Computed values

ScInN2 [R3m], -1% biaxial strain in the (0001) plane by PET-MAD-S 1.6+D3(BJ) (machine-learned potential) -> energy relative to the unstrained structure 2.489 meV atom⁻¹, mean in-plane stress σ∥ (positive = tensile) -2.751 GPa
Cd₂ZnSeTe₂ [#119], +3.6% shear strain between [001] and [100] by Stillinger-Weber (force field) -> energy relative to the unstrained structure 3.090 meV atom⁻¹, shearing stress 0.930 GPa
rhombohedral LaAlO₃, -1% uniaxial strain along [11-20] by PET-MAD-S 1.6 (machine-learned potential) -> energy relative to the unstrained structure 1.068 meV atom⁻¹, uniaxial normal stress (compression negative) -3.059 GPa
Al₂CO [#122], -2% uniaxial strain along [100] by PET-OMAD-S (machine-learned potential) -> energy relative to the unstrained structure 1.023 meV atom⁻¹, uniaxial normal stress (compression negative) -1.508 GPa
HfTa₂WO₁₀ [#99], +1.8% shear strain between [110] and [001] by PBEsol -> energy relative to the unstrained structure -0.113 meV atom⁻¹, shearing stress 0.100 GPa
ordered Hg₀.₄Zn₀.₆S₀.₄Te₀.₆ [#160], +4.5% shear strain between [1-100] and [11-20] by optB88-vdW -> energy relative to the unstrained structure 2.951 meV atom⁻¹, shearing stress 0.824 GPa
MgWRh₂ [#123], +1.5% biaxial strain in the (100) plane by PET-OMAD-S (machine-learned potential) -> energy relative to the unstrained structure 6.751 meV atom⁻¹, mean in-plane stress σ∥ (positive = tensile) 4.677 GPa
Y2C3N6 [C2/m], -3% biaxial strain in the (001) plane by r2SCAN -> energy relative to the unstrained structure 13.20 meV atom⁻¹, mean in-plane stress σ∥ (positive = tensile) -5.809 GPa